Task: estimate the PBEsol result for BaO12Sn4Sr3 (space group P4/mmm, #123).
Answer: lowest optical phonon at the zone centre (negative if imaginary) 49.68 cm⁻¹, mean electronic relative permittivity 4.475, long-wavelength refractive index (mean over directions) 2.115 and birefringence (extraordinary less ordinary index) -0.003